First-principles data

Calculations on SnGeSSe (P3m1, trigonal) with B3LYP (remark: doubtful: the step to a band edge, which was taken from another method's bands, may not hold here) yield a computed VBM–CBM gap of 0.3 eV.